Calculated properties

| formula | symmetry | system | method | remark | result |
|---|---|---|---|---|---|
| As-for-Si substitution at the CoSi2(111)/3C-SiC(111) coincidence-lattice interface with Si/Si terminations | - | 1 solute per 1.10 nm², 9:13 surface unit cell match, twist angle 13.9°, SiC strain 1.5% and 1.5% | r2SCAN | this method missed its lab check; an idealized interface, with no sites tried inside the SiC | ΔW_sep per solute atom (Rice-Wang), solute on the CoSi2 fracture surface, negative for embrittlement -0.79 eV; change in Griffith work of interfacial separation due to the solute, per unit area, solute on the CoSi2 free surface after cleavage -0.11 J m⁻² |
| the gas-phase dissociative electron attachment e⁻ + IrO2I → IrO2⁻ + I | - | - | PBE0-D3(BJ)//ωB97X-D3(BJ) | not checked against measurements | thermochemical onset at 0 K -0.83 eV |
| vacancy-compensated antipolar Pbca-HfO2 (12.5 cation% Gd, 6.25 cation% Ce, 3.12% of O sites vacant) | - | cell and ions relaxed to zero stress, single Hf26Gd4Ce2O62 SQS cell | r2SCAN+rVV10 | - | volume per cation 34.24 Å3 |
| dissociative (e,2e) ionization of gas-phase Mo(OH) to Mo⁺ and neutral OH | - | - | ωB97M-V//ωB97X-D3(BJ) | not checked against measurements | thermochemical onset at 0 K 10.53 eV |
| the reaction RuH(PF3)4* → Ru(PF3)4* + H* on Ru/Si-terminated CsCl-type RuSi(110) | - | - | r2SCAN+rVV10//rev-vdW-DF2 | the same calculation in rev-vdW-DF2 missed its lab check; only an estimate, as no saddle converged | ETS − EIS, with the adsorbed reactant as initial state 0.39 eV |
| CH3CH2CHC* on Ru(0001) | - | - | rev-vdW-DF2 | - | minimum adsorbate–surface C–Ru distance 2.01 Å; max. C-C bond length (adsorbate) 1.52 Å |
| gas-phase dissociative ionization e⁻ + SnH2(OMe2) → SnH(OMe2) + H⁺ + 2 e⁻ | - | - | PBE0-D3(BJ)//ωB97X-D3(BJ) | not checked against measurements | thermochemical onset at 0 K 16.28 eV |
| polar orthorhombic HfO2 with Sn substituting for 6.25% of the cations | - | film orientation (111), biaxial strain -2%, alloy model: one Hf30Sn2O64 SQS, domain state: single, tensor axes: 1 = long axis, 3 = P direction from the fluorite reference | PBEsol | not checked against measurements | elastic constant C44 94 GPa; elastic constant C55 99 GPa; elastic constant C66 141 GPa |
| an isolated pair of neutral Zr and Tc atoms | - | lowest electronic state found, the interaction energy over the bare nuclei's repulsion | scalar-relativistic r2SCAN | not checked against measurements | V(r)/[Z₁Z₂e²/(4πε₀r)] at a separation of 0.3 Å 0.125; V(r)/[Z₁Z₂e²/(4πε₀r)] at a separation of 0.35 Å 0.0989; V(r)/[Z₁Z₂e²/(4πε₀r)] at a separation of 0.4 Å 0.0805; V(r)/[Z₁Z₂e²/(4πε₀r)] at a separation of 0.45 Å 0.0636; V(r)/[Z₁Z₂e²/(4πε₀r)] at a separation of 0.5 Å 0.0507; V(r)/[Z₁Z₂e²/(4πε₀r)] at a separation of 0.6 Å 0.0340 |
| reaction 1/2 [Al(N(CH3)2)3]2(g) + 1/3 [CuI]3(g) → Cu(s) + Al(N(CH3)2)2I(g) + CH3NCH2(g) + 1/2 H2(g) | - | - | rev-vdW-DF2 | this method missed its lab check, putting depositions too far uphill | ΔE_rxn (electronic) 1.49 eV; Gibbs reaction energy at 200 °C, all gases at 1 bar each -0.04 eV; Gibbs reaction energy at 300 °C, all gases at 1 bar each -0.31 eV; Gibbs reaction energy at 400 °C, all gases at 1 bar each -0.59 eV |
| the gas-phase ion-pair formation e⁻ + CF3CH2CH3 → CF3⁻ + C2H5⁺ + e⁻ | - | parent molecule: 1,1,1-trifluoropropane | r2SCAN-D4//ωB97X-D3(BJ) | not checked against measurements | thermochemical onset at 0 K 10.71 eV |
| gas-phase DEA channel Si(CF3)Cl + e⁻ → SiCl⁻ + CF3 | - | - | ωB97M-V//ωB97X-D3(BJ) | not checked against measurements | thermochemical onset at 0 K 1.93 eV |
| aqueous [MoF2(OH)2(H2O)2] complex | - | distorted octahedral, triplet | ωB97M-V/SMD//B3LYP-D4 with no outer waters | - | IAO-derived charge on the molybdenum atom 1.77 e; mean IAO charge of the coordinated fluorine atoms -0.63 e; average net charge per OH⁻ ligand from IAO population analysis -0.42 e; mean net charge per inner-sphere water molecule in the intrinsic atomic orbital basis 0.16 e; q_IAO(most positive H) 0.444 e; net spin population (α − β) on Mo 1.84 |
| clean Si(001)-(2×1) | - | reaction Te (adatom) + Si (top layer) → Te (top layer) + Si (adatom) (an adatom's exchange into the top layer), slab model with a 2.36 nm² lateral cell | rev-vdW-DF2//r2SCAN+rVV10 | not checked against measurements | reaction energy (ΔE_rxn) 0.64 eV |
| hydroxylated monoclinic ZrO2(-111), with 4.5 bridging OH per nm² | - | reaction O-Hf(NEtMe)3* + H2O → O-Hf(NEtMe)2(OH)* + HNEtMe (co-reactant's ligand exchange; following O-H* + Hf(NEtMe)4 → O-Hf(NEtMe)3* + HNEtMe; the grafted Hf is bonded to two O of the surface), 1.33 nm² cell | transition-state theory on r2SCAN+rVV10 | this method missed its lab check on barriers; a higher saddle may lie on the way; the barrier may be largely the molecule's release from another site | log10 of the rate in s⁻¹ per unoccupied site for gas-phase reactant at 1 Torr crossing the barrier at 300 °C 3.3; log10 of the rate in s⁻¹ per unoccupied site for gas-phase reactant at 1 Torr crossing the barrier at 400 °C 3.1; log10(k/s⁻¹) from the adsorbed state at 100 °C -1.1; log10(k/s⁻¹) from the adsorbed state at 200 °C 1.8; log10(k/s⁻¹) from the adsorbed state at 300 °C 3.7; log10(k/s⁻¹) from the adsorbed state at 400 °C 5.1 |
| ScAl | #221 | Cl at a vacancy trap on the Sc sublattice, Cl coordinated by 1 Al and 4 Sc, one Al atom displaced from its own site onto the Sc sublattice | RPBE on rescaled r2SCAN geometries | not checked against measurements | Eb of interstitial Cl to the vacancy (no ZPE, Eb > 0 for attraction) 1.09 eV; trapping energy of interstitial chlorine at the vacancy (positive if trapping is favourable, including r2SCAN zero-point energy) 1.10 eV |
| the gas-phase reaction Ir(hfac)(cod) + H2 → IrH(cod) + Hhfac | - | cod: 1,5-cyclooctadiene, hfac: hexafluoroacetylacetonato | PBE0-D3(BJ) | not checked against measurements | ΔrH(298 K) 197.4 kJ mol⁻¹; ΔS(298 K, 1 bar) for the reaction 91 J/(mol K) |
| CHNH adsorbed on Mo(111) | - | - | r2SCAN+rVV10//rev-vdW-DF2 | the same calculation in rev-vdW-DF2 missed its lab check | ΔE_form with CH4, NH3 and H2 gases as the energy reference 0.60 eV |
| product complex of the gas-phase silylation Ir(MeCp)(cod) + SiH4 → Ir(SiH3)(cod) + MeCpH | - | singlet; MeCpH: 1-methylcyclopentadiene, cod: 1,5-cyclooctadiene | ωB97X-D3(BJ) | - | entropy with respect to the infinitely separated reactants (298 K, 1 bar) -167.3 J/(mol K); net charge of the first reactant fragment from Hirshfeld population analysis 0.12 e |
| the reaction cyclo[CH(SiCl2)CHCHCHCH]* → cyclo[CH(SiCl)CHCHCHCH]* + Cl* on Si-terminated tetragonal MoSi2(112) | - | - | harmonic transition-state theory on optB88-vdW//rev-vdW-DF2 | the same calculation in rev-vdW-DF2 missed its lab check on barriers; the surface itself rearranges | log10 k_fwd (s⁻¹) at 200 °C 4.5; log10 k_fwd (s⁻¹) at 300 °C 5.9; log10 k_fwd (s⁻¹) at 400 °C 7.0; log10 kb (s⁻¹ per site, unit coverages) at 300 °C 5.0 |
| gaseous CaMe2⁺ | - | doublet, cation of: dimethylcalcium | ωB97X-D3(BJ) | - | zero-point energy correction 1.785 eV |
| the gas-phase ion-pair formation e⁻ + AlHCl → AlH⁺ + Cl⁻ + e⁻ | - | - | ωB97M-V//ωB97X-D3(BJ) | not checked against measurements | thermochemical onset at 0 K 8.14 eV |
| 3-layer stack of H-MoTe2 in AbA BcB AbA stacking | - | site order: bottom to top, uppercase = anion | rev-vdW-DF2 | not checked against measurements | VBM energy with the top-side vacuum level set to zero -4.976 eV; conduction band edge with respect to the vacuum level above the slab -4.081 eV |
| a Si dangling bond (backed by two Si and one O) with added F near the interface of La-doped HfO2/SiO2 on Si(001) | - | 0.4 Å into the Si from interface 4, the lower (001) face of Si against SiO2 | HISS | one site in one model; the site was built around H, so may be tight; a lower structure may be missing; not checked against measurements | binding energy of F relative to a free F atom (positive if bound), charge state 0 before and after binding 6.32 eV; binding energy Eb with respect to a free F atom (EF at the Si VBM, Eb > 0 if bound) 5.94 eV; E_bind (isolated F atom reference, EF = EV + Eg/2 of Si, > 0 if bound) 6.32 eV; BE relative to gas-phase atomic F (EC − EF = 0 in Si, positive = favorable binding) 6.32 eV |